Simulation summary

LuAuO₂ in R3̄m by the Bethe-Salpeter equation (on r2SCAN's bands) => S1 exciton binding energy (BSE) 0.214 eV, energy separation from S1 to the first bright excitonic state 0.000 meV, energy of the first non-dark singlet exciton relative to the lowest singlet 0.000 meV, total oscillator strength per unit volume of the lowest-energy bright exciton 5.33 per nm³, lowest bright exciton oscillator strength for optimally polarised light 8.0 per nm³
Ga₄Al₂O₉ in C2/m by the Bethe-Salpeter equation (on r2SCAN's bands) => S1 exciton binding energy (BSE) 0.340 eV, energy separation from S1 to the first bright excitonic state 0.000 meV, energy of the first non-dark singlet exciton relative to the lowest singlet 0.000 meV, total oscillator strength per unit volume of the lowest-energy bright exciton 0.57 per nm³, lowest bright exciton oscillator strength for optimally polarised light 1.7 per nm³
ZnAl2GeN4 in Pmn21 by the Bethe-Salpeter equation (on r2SCAN's bands) => S1 exciton binding energy (BSE) 0.154 eV, energy separation from S1 to the first bright excitonic state 0.000 meV, energy of the first non-dark singlet exciton relative to the lowest singlet 0.000 meV, total oscillator strength per unit volume of the lowest-energy bright exciton 0.27 per nm³, lowest bright exciton oscillator strength for optimally polarised light 0.8 per nm³
monoclinic AlNbO₄ in C2/m, gap: HSE06 by the Bethe-Salpeter equation (on r2SCAN's bands) => S1 exciton binding energy (BSE) 1.266 eV, energy separation from S1 to the first bright excitonic state 198 meV, energy of the first non-dark singlet exciton relative to the lowest singlet 55 meV, total oscillator strength per unit volume of the lowest-energy bright exciton 0.22 per nm³, lowest bright exciton oscillator strength for optimally polarised light 0.7 per nm³, singlet–triplet exchange splitting of the lowest exciton 324.9 meV
Ruddlesden–Popper Sr₃Ti₂O₇, gap: HSE06 by the Bethe-Salpeter equation (on r2SCAN's bands) => S1 exciton binding energy (BSE) 0.330 eV, energy separation from S1 to the first bright excitonic state 2 meV, energy of the first non-dark singlet exciton relative to the lowest singlet 2 meV, total oscillator strength per unit volume of the lowest-energy bright exciton 0.34 per nm³, lowest bright exciton oscillator strength for optimally polarised light 0.5 per nm³, singlet–triplet exchange splitting of the lowest exciton 11.1 meV
BaBS3 in P21/c by the Bethe-Salpeter equation (on r2SCAN's bands) => S1 exciton binding energy (BSE) 0.948 eV, energy separation from S1 to the first bright excitonic state 703 meV, energy of the first non-dark singlet exciton relative to the lowest singlet 0.000 meV, singlet–triplet exchange splitting of the lowest exciton 502.1 meV
Hg₂MoO₃(SeO₃) in Pbcm by the Bethe-Salpeter equation (on r2SCAN's bands) => S1 exciton binding energy (BSE) 0.460 eV, energy separation from S1 to the first bright excitonic state 20 meV, energy of the first non-dark singlet exciton relative to the lowest singlet 0.000 meV, singlet–triplet exchange splitting of the lowest exciton 250.1 meV
AuBr in P42/ncm, gap: HSE06 by the Bethe-Salpeter equation (on r2SCAN's bands) => S1 exciton binding energy (BSE) 0.168 eV, energy of the first non-dark singlet exciton relative to the lowest singlet 92 meV, singlet–triplet exchange splitting of the lowest exciton 113.1 meV
Ca8Nb7VO24(O2)4 in P1 by the Bethe-Salpeter equation (on r2SCAN's bands) => S1 exciton binding energy (BSE) 1.626 eV, total oscillator strength per unit volume of the lowest-energy bright exciton 0.16 per nm³, lowest bright exciton oscillator strength for optimally polarised light 0.5 per nm³, singlet–triplet exchange splitting of the lowest exciton 612.9 meV
β-NaFeO2-type LiGaS₂, gap: G0W0 by the Bethe-Salpeter equation (on r2SCAN's bands) => S1 exciton binding energy (BSE) 0.270 eV, energy separation from S1 to the first bright excitonic state 0.000 meV, energy of the first non-dark singlet exciton relative to the lowest singlet 0.000 meV, singlet–triplet exchange splitting of the lowest exciton 216.2 meV